First-principles data

CrAu4 [I4/m] | MACE-MPA-0 (machine-learned potential) | E_form: 0.0 eV/atom
C5MoSi3V [P3m1, no. 156] | WC (remark: doubtful: it includes the strain energy of another functional's geometry) | E_form: 0.0 eV/atom
SSnTe [P3m1, no. 156] | rVV10 | E_form: -0.2 eV/atom
MoS6SnZr [P3m1, no. 156] | rVV10 | E_form: -0.9 eV/atom
CsKHgPb [Ama2] | HSE06 | E_form: -0.3 eV/atom
AuH6Ta [R-3m, no. 166] | rSCAN (remark: doubtful: it includes the strain energy of another functional's geometry) | E_form: 0.4 eV/atom
CoNi3Pt3 [Imm2, no. 44] | r2SCAN (remark: doubtful: it includes the strain energy of another functional's geometry) | E_form: -0.1 eV/atom
SeZr [P63/mmc, no. 194] | r2SCAN | E_form: -1.5 eV/atom
CsSe4TaTl2 [I-42m, no. 121] | r2SCAN | E_form: -0.9 eV/atom
C2Hf2Ta [R-3m, no. 166] | optPBE-vdW | E_form: -0.8 eV/atom
CaHf2O6Sr [I-42m, no. 121] | PBEsol | E_form: -3.5 eV/atom
ScYAsSb [R3m] | MACE-MPA-0 (machine-learned potential) | E_form: -1.2 eV/atom
Hg2Se7Zn5 [I-4m2, no. 119] | r2SCAN | E_form: -0.7 eV/atom
Ru2VO6 [Cmmm] | LDA (remark: doubtful: it includes the strain energy of another functional's geometry) | E_form: -1.9 eV/atom
InN6Sc5 [P4/mmm, no. 123] | r2SCAN | E_form: -1.8 eV/atom
K2PdS2 [Immm] | rSCAN (remark: doubtful: it includes the strain energy of another functional's geometry) | E_form: -1.1 eV/atom
CoNi2Si3V3 [P3m1, no. 156] | PBEsol | E_form: -0.1 eV/atom
GaGeSb [P-3m1, no. 164] | PET-MAD-S 1.6 (machine-learned potential) | E_form: -0.1 eV/atom
Mo6Ta5W [Immm, no. 71] | HSE06 | E_form: -0.2 eV/atom
LiZnSeH [R-3m] | PBEsol+D3(BJ) | E_form: -0.5 eV/atom
TaTi2 [Fd-3m, no. 227] | LDA (remark: doubtful) | E_form: 0.2 eV/atom
ordered Rb0.5K0.5C [P-1, no. 2] | PBEsol+D3 (remark: doubtful: it includes the strain energy of another functional's geometry) | E_form: 0.4 eV/atom
Mn2GeI6 [C2/m] | r2SCAN (remark: doubtful: it includes the strain energy of another functional's geometry) | E_form: -0.8 eV/atom
BaMnP [P4/nmm, no. 129] | MS2 (remark: doubtful: it includes the strain energy of another functional's geometry) | E_form: -0.7 eV/atom
Ni2RuSi5Ti [P3m1, no. 156] | r2SCAN | E_form: -0.4 eV/atom
LiZnCl3 [Cmc21] | vdW-DF3-opt1 (remark: doubtful: it includes the strain energy of another functional's geometry) | E_form: -1.6 eV/atom
CaCu4Sb12 [Im-3, no. 204] | PBEsol | E_form: -0.1 eV/atom
CdCl4Ge [C2/m, no. 12] | rev-vdW-DF2 | E_form: -1.1 eV/atom
AsCaCu [P-6m2, no. 187] | r2SCAN | E_form: -0.9 eV/atom
PtTa2Te6 [C2/m, no. 12] | HSE06+D3(BJ) (remark: doubtful: it includes the strain energy of another functional's geometry) | E_form: -0.4 eV/atom
Al5As7GaIn [R3m, no. 160] | PET-OMAD-S (machine-learned potential) | E_form: -0.4 eV/atom
Ge2Nb3SiV3 [P-62m, no. 189] | r2SCAN | E_form: -0.6 eV/atom